With DFT (PBE), we obtain for a sheet of Hf2SSe2Te (-1.6% biaxial strain in its plane) (remark: doubtful) a work function φ of 4.85 eV.
With optB88-vdW, we obtain for InAlP2 [P-6m2] a mean Fermi velocity ⟨vF⟩ of 3.620 10⁵ m/s.
Calculations on a sheet of ReWS4 with DFT (PBEsol) yield a work function φ of 4.35 eV.
With DFT (PBE), we obtain for orthorhombic Ni2Co2As3P [#25] (at p = 5 GPa) a calculated energy gap of 0.00 eV.
Calculations on rhombohedral In2Cu3Ni3 [#160] (at p = 3 GPa) with rVV10 yield a DOS within ~0.2 eV of EF of 0.522 states/eV per atom.
With DFT-LDA, we obtain for tetragonal BiLi4Ag2Sb [#129] an average volume per atom of 16.9 Å3/atom.
With DFT (PBE), we obtain for a sheet of FeNbSe4 a DOS within ~0.2 eV of EF of 0.278 states/eV per atom and a mean 2D Young's modulus of 70.81 N/m.
Calculations on c-BP with DFT (PBEsol) yield an average ε∞ of 9.337, a n_avg (long-wavelength limit, mean over directions) of 3.056 and a ne − no of 0.000. In experiments on it, the electronic permittivity is 8.2 (zinc-blende) and the refractive index is 3.